Computed values

TaMo2CrN2 (space group P4mm), neutral Ta-on-Cr antisite, 24-atom cell by HSE06 => average DOS within approximately ±0.4 eV of the Fermi level 0.252 states/eV per atom, near-E_F spin polarization 5.27 %, net spin magnetic moment per cell 7.342 Bohr magnetons, max. atomic spin moment m_s 2.901 Bohr magnetons
Sc₂Pd₈Zn₂In₃Ga (space group Immm) by optB88-vdW => average DOS within approximately ±0.4 eV of the Fermi level 0.397 states/eV per atom